{"formula": "Mo_6 cluster on the clean α-Al2O3(0001) surface", "case": "lowest form found, unreacted with the surface", "xc": "HSE06+D3(BJ)//r2SCAN+rVV10", "remark": "the same calculation in r2SCAN+rVV10 missed its lab check; the flat form isn't level", "average adatom–adatom binding energy per atom of the cluster, isolated-adatom reference (positive = attractive) [eV]": 2.20, "energy released per atom on forming the adsorbed cluster from free gas-phase atoms (positive if exothermic) [eV]": 3.54, "energy to split into supported clusters of 4 and 2 atoms [eV]": 3.04}
{"formula": "a 4-atom Ir cluster on α-cristobalite SiO2(101) with 4.9 F per nm²", "case": "lowest form found, unreacted with the surface", "xc": "DFT (PBEsol)", "remark": "the same calculation in r2SCAN+rVV10 missed its lab check; an atom lies within the surface; rests on an intact structure that is metastable against reacting with the surface", "average adatom–adatom binding energy per atom of the cluster, isolated-adatom reference (positive = attractive) [eV]": 2.83}
{"formula": "3-atom Ir cluster on the Ti(0001) surface", "case": "lowest form found, unreacted with the surface", "xc": "r2SCAN+rVV10", "remark": "this method missed its lab check; the slab's magnetism may be an artefact", "average adatom–adatom binding energy per atom of the cluster, isolated-adatom reference (positive = attractive) [eV]": 0.13, "E_detach (one atom to an isolated adatom) [eV]": 0.26, "energy per atom above the bulk-metal reference [eV]": -0.59, "energy released per atom on forming the adsorbed cluster from free gas-phase atoms (positive if exothermic) [eV]": 8.17}
{"formula": "Ru_3/θ-TaN(0001)-Ta (clean surface, Ta-terminated)", "case": "lowest form found, unreacted with the surface", "xc": "r2SCAN+rVV10", "remark": "this method missed its lab check; the program warned about an electronic state; the slab's magnetism may be an artefact", "average adatom–adatom binding energy per atom of the cluster, isolated-adatom reference (positive = attractive) [eV]": -0.23, "E_detach (one atom to an isolated adatom) [eV]": -0.33, "energy per atom above the bulk-metal reference [eV]": -0.08, "energy released per atom on forming the adsorbed cluster from free gas-phase atoms (positive if exothermic) [eV]": 6.75}
{"formula": "a 3-atom Ru cluster on bare TiN(111), ending in Ti", "case": "lowest form found, unreacted with the surface", "xc": "RPBE", "remark": "the same calculation in r2SCAN+rVV10 missed its lab check; the program warned about an electronic state; the slab's magnetism may be an artefact", "average adatom–adatom binding energy per atom of the cluster, isolated-adatom reference (positive = attractive) [eV]": -0.02, "E_detach (one atom to an isolated adatom) [eV]": 0.02}
{"formula": "5-atom ruthenium nucleus on the graphene surface", "case": "lowest form found, unreacted with the surface", "xc": "DFT (PBEsol)", "remark": "the same calculation in r2SCAN+rVV10 missed its lab check", "average adatom–adatom binding energy per atom of the cluster, isolated-adatom reference (positive = attractive) [eV]": 2.16, "E_detach (one atom to an isolated adatom) [eV]": 3.65, "energy per atom above the bulk-metal reference [eV]": 3.28, "energy released per atom on forming the adsorbed cluster from free gas-phase atoms (positive if exothermic) [eV]": 4.49, "energy to split into supported clusters of 3 and 2 atoms [eV]": 4.77}
{"formula": "a 4-atom Sn cluster on Ru(0001)", "case": "lowest form found, unreacted with the surface", "xc": "RPBE", "remark": "the same calculation in r2SCAN+rVV10 missed its lab check", "average adatom–adatom binding energy per atom of the cluster, isolated-adatom reference (positive = attractive) [eV]": 0.13, "E_detach (one atom to an isolated adatom) [eV]": 0.15, "energy released per atom on forming the adsorbed cluster from free gas-phase atoms (positive if exothermic) [eV]": 4.00, "energy to split into supported clusters of 2 and 2 atoms [eV]": 0.24}
{"formula": "Fe_3 cluster on 1L-WSe2", "case": "lowest form found, unreacted with the surface", "xc": "rev-vdW-DF2", "remark": "the same calculation in r2SCAN+rVV10 missed its lab check; a cluster changed between flat and heaped in this method; the flat form isn't level", "average adatom–adatom binding energy per atom of the cluster, isolated-adatom reference (positive = attractive) [eV]": 0.87, "energy per atom above the bulk-metal reference [eV]": 2.62, "energy released per atom on forming the adsorbed cluster from free gas-phase atoms (positive if exothermic) [eV]": 2.41}
{"formula": "Bi3 cluster adsorbed on clean AlN(10-10)", "case": "lowest form found, unreacted with the surface", "xc": "r2SCAN+rVV10", "remark": "this method missed its lab check", "average adatom–adatom binding energy per atom of the cluster, isolated-adatom reference (positive = attractive) [eV]": 0.64, "E_detach (one atom to an isolated adatom) [eV]": 0.62, "energy released per atom on forming the adsorbed cluster from free gas-phase atoms (positive if exothermic) [eV]": 2.66}
{"formula": "Co4 cluster adsorbed on clean MgO(100)", "case": "lowest form found, unreacted with the surface", "xc": "HSE06+D3(BJ)//r2SCAN+rVV10", "remark": "the same calculation in r2SCAN+rVV10 missed its lab check; the program warned about an electronic state", "average adatom–adatom binding energy per atom of the cluster, isolated-adatom reference (positive = attractive) [eV]": 0.64, "energy released per atom on forming the adsorbed cluster from free gas-phase atoms (positive if exothermic) [eV]": 1.89, "energy to split into supported clusters of 2 and 2 atoms [eV]": 1.55}
{"formula": "3-atom Au cluster on the Mo(110) surface", "case": "lowest form found, unreacted with the surface", "xc": "r2SCAN+rVV10", "remark": "this method missed its lab check", "average adatom–adatom binding energy per atom of the cluster, isolated-adatom reference (positive = attractive) [eV]": 0.06, "E_detach (one atom to an isolated adatom) [eV]": 0.11, "energy per atom above the bulk-metal reference [eV]": -0.38, "energy released per atom on forming the adsorbed cluster from free gas-phase atoms (positive if exothermic) [eV]": 4.20}
{"formula": "3-atom Rh nanocluster on the Ge(100)-(2×1) surface whose dimer atoms are each terminated by one H", "case": "lowest form found, including any reaction with the surface", "xc": "DFT (PBEsol)", "remark": "the same calculation in r2SCAN+rVV10 missed its lab check; it reacts with the surface, and a lower structure may well be missing", "average adatom–adatom binding energy per atom of the cluster, isolated-adatom reference (positive = attractive) [eV]": 0.98, "energy per atom above the bulk-metal reference [eV]": 0.60, "energy released per atom on forming the adsorbed cluster from free gas-phase atoms (positive if exothermic) [eV]": 6.08}
{"formula": "2-atom Ta nanocluster on the Si(100)-(2×1) surface whose dimer atoms are each terminated by one H", "case": "lowest form found, including any reaction with the surface", "xc": "DFT (PBEsol)", "remark": "the same calculation in r2SCAN+rVV10 missed its lab check; it reacts with the surface, and a lower structure may well be missing", "average adatom–adatom binding energy per atom of the cluster, isolated-adatom reference (positive = attractive) [eV]": 0.75, "energy per atom above the bulk-metal reference [eV]": 2.27, "energy released per atom on forming the adsorbed cluster from free gas-phase atoms (positive if exothermic) [eV]": 6.66}
{"formula": "supported Ti_6 cluster on bare β-phase Mo2N(001)", "case": "lowest form found, unreacted with the surface", "xc": "RPBE", "remark": "the same calculation in r2SCAN+rVV10 missed its lab check; rests on an intact structure that is metastable against reacting with the surface", "average adatom–adatom binding energy per atom of the cluster, isolated-adatom reference (positive = attractive) [eV]": 0.69, "E_detach (one atom to an isolated adatom) [eV]": 0.98, "energy per atom above the bulk-metal reference [eV]": 0.28, "energy released per atom on forming the adsorbed cluster from free gas-phase atoms (positive if exothermic) [eV]": 4.53, "energy to split into supported clusters of 4 and 2 atoms [eV]": 0.98, "energy to split into supported clusters of 3 and 3 atoms [eV]": 1.32}
{"formula": "W4 cluster on W(110)", "case": "lowest form found, unreacted with the surface", "xc": "r2SCAN+rVV10", "remark": "this method missed its lab check", "average adatom–adatom binding energy per atom of the cluster, isolated-adatom reference (positive = attractive) [eV]": 0.43, "E_detach (one atom to an isolated adatom) [eV]": 1.05, "energy per atom above the bulk-metal reference [eV]": 1.02, "energy released per atom on forming the adsorbed cluster from free gas-phase atoms (positive if exothermic) [eV]": 7.33, "energy to split into supported clusters of 2 and 2 atoms [eV]": 1.27}
{"formula": "a 6-atom Al cluster on monolayer MoS2", "case": "lowest form found, unreacted with the surface", "xc": "DFT (PBEsol)", "remark": "the same calculation in r2SCAN+rVV10 missed its lab check; a larger cell may hold a lower, longer shape", "average adatom–adatom binding energy per atom of the cluster, isolated-adatom reference (positive = attractive) [eV]": 0.90, "E_detach (one atom to an isolated adatom) [eV]": 1.80, "energy per atom above the bulk-metal reference [eV]": 1.26, "energy released per atom on forming the adsorbed cluster from free gas-phase atoms (positive if exothermic) [eV]": 2.55, "energy to split into supported clusters of 4 and 2 atoms [eV]": 2.19, "energy to split into supported clusters of 3 and 3 atoms [eV]": 2.96}